Calculated properties

According to HSE06 ΔSCF, a Si atom (bonded to 4 O at 1.59 to 1.65 Å; 1.7 Å from the defect's centre; 0.3 Å into the amorphous SiO2 from the interface) at an O vacancy (charge +2; 1.9 Å into the amorphous SiO2 from the interface) in a stack of orthorhombic Hf0.5Zr0.5O2(100) on amorphous SiO2 (remark: atoms' shifts narrowly missed their lab check; one small model of the interface; the alloy is an ordered stand-in; includes a wider rearrangement of the stack; atoms move off their sites; the defect has rebonded away from its first site; the frozen core made Si's shifts 12% too large in test molecules) has a Si 2p CLS vs. mean BE inside defect-free a-SiO2 of -0.43 eV.
At the binary-encounter-Bethe (BEB) theory on G0W0 levels//ωB97X-D3(BJ) level, gaseous Cr(CO)4(PMe3) (name: tetracarbonyl(trimethylphosphine)chromium) (remark: not checked against measurements) shows a total cross section for ionization by electron impact at 50 eV of 27.7 Å², a total cross section for ionization by electron impact at 70 eV of 30.0 Å², a total cross section for ionization by electron impact at 100 eV of 29.9 Å², a total cross section for ionization by electron impact at 200 eV of 24.7 Å², a total cross section for ionization by electron impact at 500 eV of 15.0 Å² and a total cross section for ionization by electron impact at 1000 eV of 9.22 Å².
At the DD-PBE0 on HSE06 geometries level, a defect pair of Ta replacing Sn and Ga replacing Sn (TaSn–GaSn) in cassiterite (stannic oxide) (q = +1, S = 1/2, approximate Cs symmetry) shows a total net spin on gallium atoms of -0.01 electrons, a total net spin on oxygen atoms of 1.02 electrons, a total net spin on tin atoms of -0.01 electrons and a total net spin on tantalum atoms of 0.00 electrons.
According to a mean-field microkinetic model on optB88-vdW//rev-vdW-DF2 (worse than guessing on published processes), thermal atomic layer deposition of nickel on Ni(111) from cyclopentadienylnickel nitrosyl and then N2O (doses: 10 Pa for 2 s then 100 Pa for 10 s, with 5 s purges) (remark: this model missed its lab check; the model has no sink for the precursor's carbon, so any that stays limits growth; self-limited growth, with solid C favoured; the cycles swing, perhaps falsely, and their mean is taken) has a net growth per cycle (GPC) of Ni at 300 °C of 1.2 atoms/nm².
At the r2SCAN on HSE06 geometries level, a defect pair of Sn replacing Hf and N replacing O (SnHf–NO) in m-hafnium dioxide (charge +2, spin 1/2, on the O site with 3 Hf at a mean 2.08 Å, about C1 symmetry, nucleus: O with 3 Hf at 2.05 to 2.15 Å, 2.6 Å from the atom with the most spin) shows a Voronoi spin population of the atom of 0.037 electrons.
At the r2SCAN on HSE06 geometries level, S replacing O (SO) in alpha-quartz germanium oxide (P3121) (charge +1, spin 1/2, about C1 symmetry, nucleus: O with 2 Ge at 1.75 to 1.76 Å, 2.94 Å from the atom with the most spin) (remark: a lower, rearranged state exists; in a test radical the isotropic part was over 25% off the all-electron value) shows a ¹⁷O hyperfine coupling (Axx + Ayy + Azz)/3 of -25.9 MHz and an anisotropic ¹⁷O hyperfine coupling constant b (A∥ = a + 2b) of -7.61 MHz.
At the DD-r2SCAN level, Ir replacing Ga (IrGa) in gallium(III) arsenide (lowest-energy configuration for each charge state) (remark: the spin is unsure) shows a relaxation volume ΔV_rel of the -1 charge state, Fermi energy at the valence band edge of -0.7 Å3, a relaxation volume for q = -1, EF at the CBM of -18.8 Å3, a dE_f/dε_∥ ((001) biaxial strain, tension positive, charge state -1, EF = E_VBM) of 4 meV/% and a first derivative of the defect formation energy with respect to tensile strain, [110] uniaxial stress, q = -1, Fermi level pinned at the top of the valence band of 2 meV/%.
According to LDA on r2SCAN+rVV10 geometries, Gd_Ga at the 180° (21-30) domain wall in wurtzite GaN (array of kinks spaced 2.5 cells apart on an IDB*, wall moves as the kinks move, defect of charge 0, wall area 87 Å²/defect) (remark: not checked against measurements) has a defect–wall interaction energy, with attraction counted as positive of 0.155 eV and an abs(E_domain 1 − E_domain 2) of the defect of 0.000 eV.